Calculated properties

At the r2SCAN level, orthorhombic GeNb2SiTa (space group #26) (4/4 superlattice) shows an average distance d_avg from Ge to the 9 nearest atoms of 2.673 Å.